When rhombohedral LaAlO3 in R-3c (+1% uniaxial strain along [11-20]) is calculated with PET-MAD-S 1.6 (machine-learned potential), the E_strained − E_unstrained is 1.005 meV/atom and the σ_uniaxial (tensile > 0) is 3.094 GPa. When BiSbTe5 in Cm (-3% uniaxial strain along [010]) is calculated with rVV10, the E_strained − E_unstrained is 4.165 meV/atom and the σ_uniaxial (tensile > 0) is -1.218 GPa.